Computed values

the product complex of the gas-phase ligand exchange WOF4 + In(CH3)3 → WO(CH3)F3 + In(CH3)2F, singlet by PBE0-D3(BJ)//ωB97X-D3(BJ) (ωB97X-V for some structures) (remark: not checked against measurements) → enthalpy at 298 K with respect to the infinitely separated reactants -111.4 kJ/mol
post-reaction complex of the ligand exchange NbCl5 + In(CH3)3 → Nb(CH3)Cl4 + In(CH3)2Cl in the gas phase, in the singlet electronic state by PBE0-D3(BJ)//ωB97X-D3(BJ) (remark: not checked against measurements) → enthalpy at 298 K with respect to the infinitely separated reactants -111.1 kJ/mol
the reactant complex of the gas-phase oxidative addition Ru(cymene) + Si2H6 → Ru(cymene)(SiH3)2, triplet; cymene: p-cymene by PBE0-D3(BJ)//ωB97X-D3(BJ) (ωB97X-V for some structures) (remark: not checked against measurements) → enthalpy at 298 K with respect to the infinitely separated reactants -16.2 kJ/mol
post-reaction complex of the ligand exchange HfH(CH3O)3 + SiH4 → HfH2(CH3O)2 + SiH3OCH3 in the gas phase, in the singlet electronic state by PBE0-D3(BJ)//ωB97X-D3(BJ) (remark: not checked against measurements) → enthalpy at 298 K with respect to the infinitely separated reactants 32.5 kJ/mol
reactant complex of the gas-phase abstraction Ti(CH3)2Cp2 + H → Ti(CH2)(CH3)Cp2 + H2, multiplicity = 2 by ωB97M-V//ωB97X-D3(BJ) (remark: not checked against measurements) → enthalpy at 298 K with respect to the infinitely separated reactants 0.5 kJ/mol
product complex of the gas-phase ligand exchange Co(Me-amd)2 + AlH3 → CoH(Me-amd) + AlH2(Me-amd), quartet; Me-amd: N,N'-dimethylacetamidinate by ωB97M-V//ωB97X-D3(BJ) (remark: not checked against measurements) → enthalpy at 298 K with respect to the infinitely separated reactants -250.8 kJ/mol
the reactant complex of the gas-phase protolysis RhCl3 + HN(CH3)2 → Rh(N(CH3)2)Cl2 + HCl, singlet by ωB97M-V//ωB97X-D3(BJ) (remark: not checked against measurements; a ground state's spin is unsure) → enthalpy at 298 K with respect to the infinitely separated reactants -187.5 kJ/mol
entrance-channel complex of the gas-phase AlH(CH3)2 + F → Al(CH3)2 + HF abstraction, multiplicity = 2 by PW6B95-D3(BJ)//ωB97X-D3(BJ) (remark: not checked against measurements) → enthalpy at 298 K with respect to the infinitely separated reactants -350.0 kJ/mol
initial complex formed between Ta(CH3O)4(OH) and H2O in the gas phase before protolytic cleavage to Ta(CH3O)3(OH)2 and CH3OH, in the singlet electronic state by PBE0-D3(BJ)//ωB97X-D3(BJ) (remark: not checked against measurements) → enthalpy at 298 K with respect to the infinitely separated reactants -39.5 kJ/mol
the reactant complex of the gas-phase ligand exchange SiBr(CH3)3 + Al(CH3)3 → Si(CH3)4 + Al(CH3)2Br, singlet by r2SCAN-D4//ωB97X-D3(BJ) (remark: not checked against measurements) → enthalpy at 298 K with respect to the infinitely separated reactants -34.8 kJ/mol
reactant complex of the gas-phase ligand exchange Al(CH3CH(CH3)O)(CH3)2 + SiCl(CH3)3 → Al(CH3CH(CH3)O)(CH3)Cl + Si(CH3)4, in the singlet electronic state by ωB97M-V//ωB97X-D3(BJ) (remark: not checked against measurements) → enthalpy at 298 K with respect to the infinitely separated reactants -38.7 kJ/mol
the product complex of the gas-phase ligand exchange HfI4 + Al(N(CH3)2)3 → Hf(N(CH3)2)I3 + Al(N(CH3)2)2I, singlet by r2SCAN-D4//ωB97X-D3(BJ) (remark: not checked against measurements) → enthalpy at 298 K with respect to the infinitely separated reactants -165.0 kJ/mol